compound & symmetry & case & functional & remark & result \\
\hline
HfZrMoO6 & Cm & - & vdW-DF-C09 & - & largest spin moment on one atom 1.570 μB \\
rhombohedral V$_2$GaC & R$\bar{3}$m & (11$\bar{2}$0) facet, t$_{film}$ = 4.4 Å & PBEsol & - & surface energy 2.76 J/m2 \\
monoclinic ordered PtS$_{0.25}$SeTe$_{0.75}$ & Cm & neutral Se vacancy defect (site 4 of 4), 24-atom supercell & HSE06 & - & density of states within about 0.4 eV of the Fermi level 0.228 states/eV per atom \\
tetragonal LaCu$_2$Bi$_2$S$_2$O$_4$ & I4/mmm & neutral S vacancy defect, 33-atom supercell, elemental reference states & PET-MAD-S 1.6 (machine-learned potential) & doubtful: it includes the strain energy of another functional's geometry & defect formation energy 1.23 eV \\